First-principles data

tetragonal LaNiBP (#129), (100) surface plane, thickness t = 8.1 Å / DFT-PBEsol / average nearest-neighbor distance 2.144 Å / film thickness t from the outermost nuclear positions 6.572 Å / closest atom–atom distance 1.877 Å
orthorhombic ordered Ge₀.₅Si₀.₅O₂ (#20), (110) surface plane, thickness t = 10.2 Å / DFT-PBE / average nearest-neighbor distance 1.668 Å / film thickness t from the outermost nuclear positions 6.892 Å / closest atom–atom distance 1.631 Å
rhombohedral In₂NAs (#160), (112̄0) surface plane, thickness t = 7.7 Å / DFT-PBEsol / average nearest-neighbor distance 2.245 Å / film thickness t from the outermost nuclear positions 7.140 Å / closest atom–atom distance 2.090 Å
orthorhombic VPtNi (#44), (010) surface plane, thickness t = 5.5 Å / DFT-PBE / average nearest-neighbor distance 2.518 Å / film thickness t from the outermost nuclear positions 3.696 Å / closest atom–atom distance 2.493 Å
monoclinic niobium diarsenide (#12), (100) surface plane, thickness t = 4.1 Å / DFT-PBEsol / average nearest-neighbor distance 2.557 Å / film thickness t from the outermost nuclear positions 3.287 Å / closest atom–atom distance 2.523 Å
aluminium antimonide, (110) film, thickness of about 8 Å, with substitution of the outermost Sb by Bi / DFT-PBEsol / average nearest-neighbor distance 2.790 Å / vertical distance between the top and bottom atoms 7.498 Å / first-neighbor distance from a substitutional site to the film's host atoms 2.856 Å
monoclinic zinc tin trioxide (#12), (100) surface plane, thickness t = 12.6 Å / DFT-PBE / average nearest-neighbor distance 1.985 Å / film thickness t from the outermost nuclear positions 10.68 Å / closest atom–atom distance 1.930 Å
monoclinic Fe₅CoNi₄ (#10), (110) surface plane, thickness t = 8.5 Å / DFT-PBEsol / average nearest-neighbor distance 2.408 Å / film thickness t from the outermost nuclear positions 7.862 Å / closest atom–atom distance 2.382 Å